DFT results

| Crystal | Symmetry | Case | Theory | Remark | Result |
|---|---|---|---|---|---|
| B2 nickel monosilicide | - | - | LDA | - | electronic DOS in a window of about ±0.2 eV centered on the Fermi energy 0.267 states/eV per atom; mean Fermi velocity ⟨vF⟩ 7.119 10⁵ m/s |
| tetragonal ordered Hf0.5Ti0.5N | P4/mmm, No. 123 | +2% biaxial strain in the (001) plane | LAK | - | electronic DOS in a window of about ±0.2 eV centered on the Fermi energy 0.431 states/eV per atom; mean Fermi velocity ⟨vF⟩ 7.108 10⁵ m/s; mean in-plane normal stress in the tension-positive convention 10.78 GPa |
| cubic perovskite LaCuO3 | - | started as Pm-3m | PBEsol | - | electronic DOS in a window of about ±0.2 eV centered on the Fermi energy 0.226 states/eV per atom; ΔE (vs. R-3c phase) 22.07 meV per atom |
| orthorhombic HfZrTiN3 | Imm2, No. 44 | -1.6% uniaxial strain along [100] | r²SCAN | - | electronic DOS in a window of about ±0.2 eV centered on the Fermi energy 0.386 states/eV per atom; E_strained − E_unstrained 3.565 meV per atom; uniaxial stress (tension positive) -6.479 GPa |
| ScVC2 | R-3m | +1.5% biaxial strain in the (0001) plane, other dimensions held | PBE | - | electronic DOS in a window of about ±0.2 eV centered on the Fermi energy 0.229 states/eV per atom; mean Fermi velocity ⟨vF⟩ 3.905 10⁵ m/s; E_strained − E_unstrained 6.735 meV per atom; mean in-plane normal stress in the tension-positive convention 7.526 GPa |
| orthorhombic Mn2PdCo | Pmmm, No. 47 | - | LDA | not the ground state; doubtful | electronic DOS in a window of about ±0.2 eV centered on the Fermi energy 1.577 states/eV per atom |
| trigonal cadmium germanium nitride (CdGeN2) | P3m1, No. 156 | - | LDA | - | electronic DOS in a window of about ±0.2 eV centered on the Fermi energy 0.116 states/eV per atom |
| orthorhombic ZrTi2V2N5 | Immm, No. 71 | - | PBE | - | electronic DOS in a window of about ±0.2 eV centered on the Fermi energy 0.612 states/eV per atom |
| trigonal HfNb2CN2 | P3m1, No. 156 | -1.5% biaxial strain in the (0001) plane | LDA | - | electronic DOS in a window of about ±0.2 eV centered on the Fermi energy 0.403 states/eV per atom; E_strained − E_unstrained 7.410 meV per atom; mean in-plane normal stress in the tension-positive convention -6.759 GPa |
| cubic titanium nitride (TiN) | Fm-3m, No. 225 | on the lattice of ZrN | revPBE | - | electronic DOS in a window of about ±0.2 eV centered on the Fermi energy 0.624 states/eV per atom; mean Fermi velocity ⟨vF⟩ 5.192 10⁵ m/s |
| CdGePCl | P3m1 | - | LDA | - | electronic DOS in a window of about ±0.2 eV centered on the Fermi energy 0.249 states/eV per atom |
| hexagonal TaSiC2 | P63mc, No. 186 | - | PBE | - | electronic DOS in a window of about ±0.2 eV centered on the Fermi energy 0.338 states/eV per atom |
| Ta6AgAl | Pm-3 | - | PBEsol | - | electronic DOS in a window of about ±0.2 eV centered on the Fermi energy 1.359 states/eV per atom |
| rhombohedral VNbC2 | R-3m, No. 166 | - | r²SCAN | - | electronic DOS in a window of about ±0.2 eV centered on the Fermi energy 0.404 states/eV per atom; mean Fermi velocity ⟨vF⟩ 5.130 10⁵ m/s |
| hexagonal TaPbS2 | P63/mmc, No. 194 | - | r²SCAN | - | electronic DOS in a window of about ±0.2 eV centered on the Fermi energy 0.309 states/eV per atom |
| cubic NdRh3C | Pm-3m, No. 221 | +0.75% biaxial strain in the (001) plane | PBE | doubtful | electronic DOS in a window of about ±0.2 eV centered on the Fermi energy 4.503 states/eV per atom |